DFT results

ScMoB2 (space group #38); DFT (r2SCAN); unit-cell edge length a 3.107 angstrom; length of lattice vector b 3.257 angstrom; c lattice constant 9.017 angstrom; mass density 5.915 g/cm^3; average distance from each atom to its closest neighbor 2.098 angstrom
Sc2IrNi3 (space group R-3m); hybrid DFT (HSE06); theoretical band gap Eg 0.00 eV
Ta5W2 (space group #166); hybrid DFT (HSE06); V/N 17.4 Å^3/atom
KNa2P (space group #225); DFT (r2SCAN); formation energy per atom -0.42 eV/atom
Mg5Cu3 (space group Cmmm); TM; DOS within ~0.2 eV of EF 0.297 states/eV per atom
CoPdNi2 (space group #160), +1.2% biaxial strain parallel to (0001); PET-OMat-S (machine-learned potential) (remark: without LO-TO splitting); highest-frequency Γ mode without LO–TO splitting 293 cm^-1
B3As2Bi (space group #156); PET-OMat-S (machine-learned potential); V/N 16.3 Å^3/atom
TiPt2Se4Te2 (space group #164); rVV10; formation energy per atom -0.55 eV/atom
MoP4 (space group #15); PET-MAD-S 1.6 (machine-learned potential); V/N 16.2 Å^3/atom
Ca2LaNbO6 (space group I4/m); MN12-SX; theoretical direct gap Eg,dir 4.898 eV
Au3Zn (space group Cmmm); r2SCAN+D3(BJ)-ATM+SOC (remark: doubtful: it relaxed to a cell whose proportions differ from the given one's by over 8%); formation energy per atom -0.10 eV/atom
Y5RuAl4 (space group #123); r2SCAN+D3(BJ); DOS within ~0.2 eV of EF 0.310 states/eV per atom